Simulation summary

formula  space group  case  functional  remark  formation energy [eV]
tetragonal FePt2Ga  I4/mmm, no. 139  Ga(Fe)[0] center, 32-atom supercell, elemental reference states  DFT (r2SCAN)  doubtful: it includes the strain energy of another functional's geometry  -0.2